ωB97X-D3(BJ) predicts that the gas-phase reaction Mo(MeCp)(CO)(NO) + Si(OH)2(OSiH3)2 → MoH(OSi(OH)(OSiH3)2)(MeCp)(CO)(NO) (second reactant: a molecular model of a geminal silanol; surface modeled: silica) has a Hirshfeld atomic charge on molybdenum in reactant 1 of 0.43 e, a separation between the H and O atoms of the second reactant's reacting bond of 0.96 Å and a BO_Mayer(H–O) of the reacting bond in reactant 2 of 0.93.
ωB97X-D3(BJ) gives the gas-phase reaction MoO2Br2 + SiCl(OSiH3)3 → MoO(OSi(OSiH3)3)Br2Cl (second reactant: a molecular model of a chloride; surface modeled: silica) a Hirshfeld atomic charge on molybdenum in reactant 1 of 0.83 e, a separation between the Si and Cl atoms of the second reactant's reacting bond of 2.06 Å, a BO_Mayer(Si–Cl) of the reacting bond in reactant 2 of 1.12 and a reaction-site Si charge in the second reactant from Hirshfeld population analysis of 0.57 e.
ωB97X-D3(BJ) gives the gas-phase reaction Mo(cyclo[CH2CHCHCHCHCHCH])(CO)2 + C6H5OH → MoH(cyclo[CH2CHCHCHCHCHCH])(OC6H5)(CO)2 (second reactant: a molecular model of a phenolic hydroxyl; surface modeled: an oxidised carbon mask, or a resist) a Hirshfeld atomic charge on molybdenum in reactant 1 of 0.37 e, a separation between the H and O atoms of the second reactant's reacting bond of 0.96 Å and a BO_Mayer(H–O) of the reacting bond in reactant 2 of 0.96.
ωB97X-D3(BJ) gives the gas-phase reaction MoOF4 + HOSiH2OSiH2OH → Mo(OSiH2OSiH2OH)(OH)F4 (second reactant: a molecular model of a pair of neighbouring silanols; surface modeled: silica) a Hirshfeld atomic charge on molybdenum in reactant 1 of 1.13 e, a H-O distance (shorter reacting bond in the second reactant) of 0.96 Å, a H-O Mayer bond order (shorter reacting bond in the second reactant) of 0.94, a H-O distance (longer reacting bond in the second reactant) of 0.97 Å and a H-O Mayer bond order (longer reacting bond in the second reactant) of 0.93.